formula  system  theory  remark  relative enthalpy ΔH at 298 K (isolated reactants taken as zero) [kJ mol⁻¹]
pre-reaction complex of the gas-phase ligand exchange YCl3 + Si2H6 → YHCl2 + SiH3SiH2Cl  calculated as a singlet  PBE0-D3(BJ)//ωB97X-D3(BJ)  not checked against measurements  -49.4
reactant complex (RC) of the oxidative addition PtCl2(CO)(g) + HCl(g) → PtHCl3(CO)(g)  calculated as a singlet  PW6B95-D3(BJ)//ωB97X-D3(BJ)  not checked against measurements  -80.6